Computed values

- Au2Bi3 [P63/mmc], (0001) slab, 20.0 Å thick: r2SCAN+SOC E_surf 0.4 J/m²
- TiTaMo2 [P4mm], neutral hydrogen in an interstitial position, 32-atom host supercell, chemical potentials taken from the elemental phases: r2SCAN+D3(BJ) (remark: doubtful: it includes the strain energy of another functional's geometry) defect formation energy -0.7 eV
- CuZn2P2O8 [P-1], (001) slab, 6.1 Å thick: r2SCAN E_vac − E_CBM 6.1 eV
- YPSe4 [P-1], 2D form, layer number N = 1: LDA (remark: doubtful: it includes the strain energy of another functional's geometry) E_form -0.8 eV per atom
- Cu2MnZrS4 [Fmm2], neutral copper on the zirconium site, 32-atom host supercell, chemical potentials taken from the elemental phases: MACE-MPA-0 (machine-learned potential) defect formation energy 3.5 eV
- Rh2B [Pnma], (010) slab, 5.7 Å thick: SG4 (remark: doubtful: it includes the strain energy of another functional's geometry) E_surf 2.4 J/m²
- Ti2Ta4Nb [P-1]: BEEF-vdW density of states within about 0.4 eV of the Fermi energy 1.430 states/eV per atom
- Al8P3As4Sb [Pm], neutral vacant antimony site, supercell size: 64 atoms: TM net spin magnetization integrated over the cell 1 μB, largest single-site spin moment (m_max) 0.060 μB
- SrCdSbBr [R-3m], selenium substituting for antimony, 1-in-8 replacement: LDA (remark: doubtful: it includes the strain energy of another functional's geometry) substitutional energy -0.5 eV
- W5Ag2 [C2/m], (110) surface, 13.1 Å film: r2SCAN E_surf 2.8 J/m²
- HgZnS2 [R3m]: r2SCAN volume 23 Å³/atom
- Ni4Cu3Zn [I4/mmm], (100) surface, 5.9 Å film: r2SCAN+rVV10 E_surf 2.3 J/m²
- Hg3AsS4Br [P63mc], thallium substituting for mercury, 1-in-12 replacement: r2SCAN (remark: doubtful) net spin magnetization integrated over the cell 0.333 μB, largest single-site spin moment (m_max) 0.077 μB
- Nb2Co3Cu [Ama2]: HSE12s magnetic moment 1.2 μB per atom
- Cu2In2Sb [C2/m], nickel substituting for copper, 1-in-12 replacement: HSE06 substitutional energy -0.3 eV
- BaRhZn2 [R3m]: PBEsol (remark: without LO-TO splitting) highest-frequency Γ mode without LO–TO splitting 224 1/cm
- SrPdSb [P63/mmc]: PET-OMat-S (machine-learned potential) E_form -0.9 eV per atom
- Mg3La2Zn3 [R3m], (11-20) surface, 10.0 Å film: WC calculated band gap Eg 0.0 eV
- TiAl8 [I4/mmm], (110) slab, 12.2 Å thick: r2SCAN work function Φ 4.2 eV
- HfZr4N [P-1], (110) slab, 3.7 Å thick: r2SCAN density of states within about 0.2 eV of the Fermi energy 1.236 states/eV per atom
- B4PAs2Sb [R3m]: MVS electron band mass 0.30 m₀
- CaMgInZn4 [I-4m2]: SCAN density of states within about 0.4 eV of the Fermi energy 0.334 states/eV per atom
- BaCaAg2Zn2 [P-3m1], (11-20) surface, 9.3 Å film: GAM work function Φ 3.0 eV
- La4Ag3Cu [P4/mmm]: HSE06 calculated band gap Eg 0.0 eV